{"formula": "zinc-blende SZn", "sg": "F-43m", "xc": "DFT (r2SCAN)", "remark": "signs depend on the cell's orientation", "electro-optic coefficient r41 [pm/V]": -1.81}
{"formula": "O2Si", "sg": "I-43m", "xc": "DFT (r2SCAN)", "remark": "signs depend on the cell's orientation", "electro-optic coefficient r41 [pm/V]": -0.31}
{"formula": "AlSiAsS", "sg": "P3m1", "xc": "r2SCAN and r2SCAN+rVV10", "remark": "signs depend on the cell's orientation", "electro-optic coefficient r33 [pm/V]": 2.00, "electro-optic coefficient r51 [pm/V]": -0.97, "electro-optic coefficient r22 [pm/V]": -0.88, "electro-optic coefficient r13 [pm/V]": -0.63}
{"formula": "HgMgS2", "sg": "I-42d", "xc": "DFT (r2SCAN)", "remark": "signs depend on the cell's orientation", "electro-optic coefficient r63 [pm/V]": -9.20, "electro-optic coefficient r41 [pm/V]": -5.79}
{"formula": "SeS", "sg": "C2", "xc": "r2SCAN and r2SCAN+rVV10", "remark": "signs depend on the cell's orientation", "electro-optic coefficient r61 [pm/V]": 0.94, "electro-optic coefficient r32 [pm/V]": -0.14}
{"formula": "Bi6O16P2Ti", "sg": "C2", "xc": "DFT (r2SCAN)", "remark": "signs depend on the cell's orientation", "electro-optic coefficient r41 [pm/V]": 0.93, "electro-optic coefficient r52 [pm/V]": 0.32}
{"formula": "F3PS4Sn3", "sg": "R3", "xc": "DFT (r2SCAN)", "remark": "signs depend on the cell's orientation", "electro-optic coefficient r51 [pm/V]": -7.90, "electro-optic coefficient r13 [pm/V]": -5.02, "electro-optic coefficient r11 [pm/V]": 2.41, "electro-optic coefficient r22 [pm/V]": -2.31, "electro-optic coefficient r33 [pm/V]": -1.11, "electro-optic coefficient r41 [pm/V]": 0.82}
{"formula": "CuGaSeS", "sg": "Cc", "xc": "DFT (r2SCAN)", "remark": "signs depend on the cell's orientation", "electro-optic coefficient r11 [pm/V]": 0.52, "electro-optic coefficient r62 [pm/V]": 0.41, "electro-optic coefficient r21 [pm/V]": 0.31, "electro-optic coefficient r33 [pm/V]": 0.11}
{"formula": "LiAlSi2O6·H2O", "sg": "P1", "xc": "DFT (r2SCAN)", "remark": "signs depend on the cell's orientation", "electro-optic coefficient r52 [pm/V]": 0.21, "electro-optic coefficient r33 [pm/V]": -0.16, "electro-optic coefficient r42 [pm/V]": 0.14, "electro-optic coefficient r61 [pm/V]": -0.12, "electro-optic coefficient r62 [pm/V]": -0.12, "electro-optic coefficient r21 [pm/V]": -0.09}
{"formula": "Cu2Se4SiZn", "sg": "I-4", "xc": "DFT (r2SCAN)", "remark": "signs depend on the cell's orientation", "electro-optic coefficient r41 [pm/V]": 2.00, "electro-optic coefficient r63 [pm/V]": 1.77, "electro-optic coefficient r51 [pm/V]": 1.41, "electro-optic coefficient r13 [pm/V]": 1.15}
{"formula": "CdS3Zn2", "sg": "Cc", "xc": "DFT (r2SCAN)", "remark": "signs depend on the cell's orientation", "electro-optic coefficient r33 [pm/V]": -2.59, "electro-optic coefficient r21 [pm/V]": -1.88, "electro-optic coefficient r11 [pm/V]": 1.87, "electro-optic coefficient r62 [pm/V]": -1.84, "electro-optic coefficient r23 [pm/V]": 1.38, "electro-optic coefficient r13 [pm/V]": 1.34}
{"formula": "Ag2GeIn2S6", "sg": "Cc", "xc": "DFT (r2SCAN)", "remark": "signs depend on the cell's orientation", "electro-optic coefficient r51 [pm/V]": -0.50, "electro-optic coefficient r21 [pm/V]": -0.27, "electro-optic coefficient r62 [pm/V]": -0.14, "electro-optic coefficient r33 [pm/V]": -0.11}
{"formula": "Te2W", "sg": "R3m", "xc": "r2SCAN and r2SCAN+rVV10", "remark": "signs depend on the cell's orientation", "electro-optic coefficient r33 [pm/V]": 2.01, "electro-optic coefficient r22 [pm/V]": 0.45, "electro-optic coefficient r51 [pm/V]": 0.18, "electro-optic coefficient r13 [pm/V]": 0.08}
{"formula": "SeO2", "sg": "Cc", "xc": "r2SCAN and r2SCAN+rVV10", "remark": "signs depend on the cell's orientation", "electro-optic coefficient r42 [pm/V]": 1.78, "electro-optic coefficient r13 [pm/V]": -1.64, "electro-optic coefficient r21 [pm/V]": -1.21, "electro-optic coefficient r31 [pm/V]": 0.74}
{"formula": "BaNbO6V", "sg": "P3", "xc": "DFT (r2SCAN)", "remark": "signs depend on the cell's orientation", "electro-optic coefficient r51 [pm/V]": 4.56, "electro-optic coefficient r11 [pm/V]": -3.02, "electro-optic coefficient r22 [pm/V]": 2.18, "electro-optic coefficient r13 [pm/V]": 1.49, "electro-optic coefficient r41 [pm/V]": 0.32, "electro-optic coefficient r33 [pm/V]": 0.23}
{"formula": "BeF4H5LiN2", "sg": "Pna21", "xc": "DFT (r2SCAN)", "remark": "signs depend on the cell's orientation", "electro-optic coefficient r13 [pm/V]": 1.06, "electro-optic coefficient r51 [pm/V]": 1.02, "electro-optic coefficient r33 [pm/V]": 0.95, "electro-optic coefficient r23 [pm/V]": -0.48, "electro-optic coefficient r42 [pm/V]": 0.37}
{"formula": "MgMoTeO6", "sg": "P21212", "xc": "r2SCAN and r2SCAN+rVV10", "remark": "signs depend on the cell's orientation", "electro-optic coefficient r52 [pm/V]": -4.15, "electro-optic coefficient r41 [pm/V]": -3.16, "electro-optic coefficient r63 [pm/V]": -2.06}
{"formula": "W2MoSe2S4", "sg": "P3m1", "xc": "r2SCAN and r2SCAN+rVV10", "remark": "signs depend on the cell's orientation", "electro-optic coefficient r33 [pm/V]": 0.69, "electro-optic coefficient r51 [pm/V]": -0.17, "electro-optic coefficient r13 [pm/V]": -0.05, "electro-optic coefficient r22 [pm/V]": -0.02}
{"formula": "N8Si6Sr", "sg": "Imm2", "xc": "DFT (r2SCAN)", "remark": "signs depend on the cell's orientation", "electro-optic coefficient r23 [pm/V]": -1.06, "electro-optic coefficient r13 [pm/V]": -0.48, "electro-optic coefficient r33 [pm/V]": 0.40, "electro-optic coefficient r42 [pm/V]": -0.32, "electro-optic coefficient r51 [pm/V]": 0.16}
{"formula": "Ge2La6S14Zn", "sg": "P3", "xc": "DFT (r2SCAN)", "remark": "signs depend on the cell's orientation", "electro-optic coefficient r13 [pm/V]": -0.98, "electro-optic coefficient r51 [pm/V]": 0.33, "electro-optic coefficient r22 [pm/V]": -0.22, "electro-optic coefficient r33 [pm/V]": 0.20, "electro-optic coefficient r41 [pm/V]": 0.16, "electro-optic coefficient r11 [pm/V]": -0.03}
{"formula": "AsCa2O7V", "sg": "Cm", "xc": "DFT (r2SCAN)", "remark": "signs depend on the cell's orientation", "electro-optic coefficient r53 [pm/V]": -0.24, "electro-optic coefficient r33 [pm/V]": -0.20, "electro-optic coefficient r31 [pm/V]": -0.17, "electro-optic coefficient r21 [pm/V]": 0.11}
{"formula": "Ca2LaTaO6", "sg": "Pc", "xc": "DFT (r2SCAN)", "remark": "signs depend on the cell's orientation", "electro-optic coefficient r33 [pm/V]": -1.40, "electro-optic coefficient r62 [pm/V]": 1.29, "electro-optic coefficient r21 [pm/V]": 0.50, "electro-optic coefficient r53 [pm/V]": 0.06}
{"formula": "B6Ba3H2O13", "sg": "Pc", "xc": "DFT (r2SCAN)", "remark": "signs depend on the cell's orientation", "electro-optic coefficient r23 [pm/V]": 0.25, "electro-optic coefficient r51 [pm/V]": -0.15, "electro-optic coefficient r62 [pm/V]": -0.11, "electro-optic coefficient r13 [pm/V]": -0.10}
{"formula": "AlBCaO4", "sg": "Ccc2", "xc": "DFT (r2SCAN)", "remark": "signs depend on the cell's orientation", "electro-optic coefficient r33 [pm/V]": 0.87, "electro-optic coefficient r23 [pm/V]": -0.67, "electro-optic coefficient r13 [pm/V]": -0.50, "electro-optic coefficient r42 [pm/V]": -0.49, "electro-optic coefficient r51 [pm/V]": -0.37}